First-principles data

* NiAl [Pm-3m], free-standing 2.33 nm diameter [100] nanowire, 104 atoms per repeat, as Al52Ni52: DFT (r2SCAN) DOS at EF 0.452 states/(eV atom)
* aluminium [Fm-3m, no. 225], tantalum atoms randomly occupying aluminum lattice sites, 12.0 per 100 lattice sites: DFT (PBEsol) DOS at EF 0.45 states/(eV atom)
* moly disilicide [I4/mmm, no. 139], unsupported nanowire of diameter 2 nm with its axis along [110], made, 106 atoms per repeat, as Mo36Si70: RPBE on rescaled r²SCAN geometries (remark: functionals differ widely on its moments; its moments gain little, and may vanish with more k-points) DOS at EF 0.367 states/(eV atom)
* platinum [Fm-3m, no. 225], freestanding (111) thin film (t = 1.13 nm), 5 atomic layers, with 7.5 N atoms/nm² adsorbed in an ordered layer on the top face: RPBE on rescaled PBEsol geometries N(EF) per atom of the conductor 1.92 states/(eV atom)
* Ta2Si [I4/mcm], free-standing 1.76 nm thick (101) film, 27 atomic layers, both faces Ta-terminated and cut 0.34 Å above the next Si layer: RPBE on rescaled r²SCAN geometries DOS at EF 0.681 states/(eV atom)
* cobalt disilicide [Fm-3m, no. 225], indium atoms randomly occupying silicon lattice sites, 12.1 per 100 lattice sites, or 18% of the Si sites: DFT (PBEsol) DOS at EF 0.41 states/(eV atom)
* nickel monosilicide [Pnma, no. 62], tin atoms randomly occupying silicon lattice sites, 6.2 per 100 lattice sites, or 12% of the Si sites: DFT (PBEsol) DOS at EF 0.28 states/(eV atom)
* hafnium disilicide [Cmcm, no. 63], unsupported nanowire of diameter 1.54 nm with its axis along [001], made, 42 atoms per repeat, as Hf14Si28: PBEsol on rescaled r²SCAN geometries (remark: partly reconstructed from the ideal cut) DOS at EF 0.327 states/(eV atom)
* Ti [P63/mmc], free-standing 0.46 nm thick (0001) film, 2 atomic layers: RPBE on rescaled r²SCAN geometries DOS at EF 0.941 states/(eV atom)
* tantalum monoarsenide [I41md, no. 109], freestanding (001) thin film (t = 0.59 nm), 4 atomic layers, unlike faces with the top one Ta-terminated, with 8.4 N atoms/nm² adsorbed in an ordered layer on the top face: RPBE on rescaled r²SCAN geometries N(EF) per atom of the conductor 1.09 states/(eV atom)
* AlOs [Pm-3m, no. 221], freestanding (100) thin film (t = 1.05 nm), 7 atomic layers, both faces Al-terminated: DFT (r2SCAN) DOS at EF 0.536 states/(eV atom)
* Nb3Al [Pm-3n], randomly placed Nb atoms on Al sites, 6.2 per 100 lattice sites, or 25% of the Al sites: r²SCAN on PBEsol geometries DOS at EF 1.1 states/(eV atom)